At the HSE06 level, an isolated sheet of cuprous bromide (CuBr) (in the CuI lattice) shows an electron affinity (EA) of 3.20 eV.
At the LDA level, an isolated sheet of arsenic (As) shows an electron affinity (EA) of 3.77 eV.
According to HSEsol, a sheet of ZrSSe (remark: doubtful) has an electron affinity (EA) of 4.98 eV.
According to HSE06@PBE, an isolated sheet of ordered Sn₀.₅Ge₀.₅S (in the SnGeSe₂ lattice) has an electron affinity (EA) of 3.52 eV.
According to r2SCAN, an isolated sheet of platinum(IV) sulfide (PtS₂) (in-plane strain: +1%, biaxial) has an electron affinity (EA) of 4.64 eV.
At the MS2 level, an isolated sheet of GeSb₂S₄ (remark: doubtful) shows an electron affinity (EA) of 5.83 eV.
At the PBEsol level, an isolated sheet of boron nitride (BN) shows an electron affinity (EA) of 1.26 eV.
According to PBEsol, a sheet of Sb4Ga2Se6Te3 (+4% biaxial strain in its plane) (remark: doubtful) has an electron affinity (EA) of 4.52 eV.
According to LDA, an isolated sheet of ordered GaSe₀.₅S₀.₅ (in-plane strain: +1%, biaxial) (remark: doubtful) has an electron affinity (EA) of 4.15 eV.
According to PBE0@PBE, a sheet of Bi5SbSeTe8 (-0.75% uniaxial strain along a shortest lattice vector) has an electron affinity (EA) of 3.99 eV.
At the HSE06@PBE level, an isolated sheet of ordered W₀.₅Mo₀.₅S₂ (in-plane strain: +1%, biaxial) shows an electron affinity (EA) of 3.90 eV.
At the PBE level, an isolated sheet of indium monoselenide (InSe) shows an electron affinity (EA) of 4.55 eV.
According to revPBE, an isolated sheet of HfZrSiGeTe₈ (remark: doubtful) has an electron affinity (EA) of 3.88 eV.
At the PBE level, an isolated sheet of ordered Hg₀.₅Zn₀.₅Cl₂ (ε_yy = +3%, other strain components zero, y in-plane and ⊥ shortest lattice vector) shows an electron affinity (EA) of 5.09 eV.
According to PBE, an isolated sheet of Sn₂CrMoTe₆ has an electron affinity (EA) of 4.75 eV.
At the HSE06 level, a sheet of GeBiSbS4 (remark: doubtful: the step to a band edge, which was taken from another method's bands, may not hold here) shows an electron affinity (EA) of 5.82 eV.
According to PBE, an isolated sheet of BiSbSeTe₂ (in-plane strain: +1%, biaxial) has an electron affinity (EA) of 4.63 eV.
According to PBEsol, a sheet of MoSSe (+3% biaxial strain in its plane) (remark: doubtful) has an electron affinity (EA) of 4.23 eV.
At the PBE level, an isolated sheet of GeSSe (in the PtSSe lattice) (remark: doubtful) shows an electron affinity (EA) of 6.32 eV.
According to HSE06@PBE, an isolated sheet of CdPb₅O₆ (in-plane uniaxial ε = +1%, ⊥ shortest lattice translation) (remark: doubtful) has an electron affinity (EA) of 2.11 eV.
According to PBEsol, a sheet of SnPbSSe (remark: doubtful) has an electron affinity (EA) of 2.91 eV.
At the HSE06 level, an isolated sheet of vanadium(III) bromide (VBr₃) (in-plane strain: +1%, biaxial) shows an electron affinity (EA) of 4.97 eV.
At the LDA level, a sheet of GeSe (+3% uniaxial strain along a shortest lattice vector) (remark: doubtful: the k-points may have missed a band edge, or a crossing of bands) shows an electron affinity (EA) of 3.71 eV.
At the r2SCAN level, a sheet of VOBr (+1% biaxial strain in its plane) shows an electron affinity (EA) of 5.33 eV.
At the PBE level, an isolated sheet of lead(II) selenide (PbSe) shows an electron affinity (EA) of 3.23 eV.
At the r2SCAN+rVV10 level, an isolated sheet of ordered WSe₁.₅S₀.₅ (in-plane strain: +2%, biaxial) (remark: doubtful) shows an electron affinity (EA) of 4.22 eV.
At the LDA level, a sheet of Ga3TeSeS (+3% biaxial strain in its plane) shows an electron affinity (EA) of 4.48 eV.
According to r2SCAN, an isolated sheet of molybdenum(VI) oxide (MoO₃) has an electron affinity (EA) of 6.69 eV.
According to HSEsol, an isolated sheet of CoBrCl (in-plane strain: +1.5%, biaxial) has an electron affinity (EA) of 4.06 eV.
At the PBEsol level, an isolated sheet of ordered In₀.₅Ga₀.₅S (in-plane strain: -1%, biaxial) (remark: doubtful) shows an electron affinity (EA) of 4.38 eV.
At the PBEsol level, an isolated sheet of Ge₂PBr (in-plane strain: +1%, biaxial) shows an electron affinity (EA) of 4.39 eV.
At the HSEsol level, an isolated sheet of germanium(IV) sulfide (GeS₂) shows an electron affinity (EA) of 3.75 eV.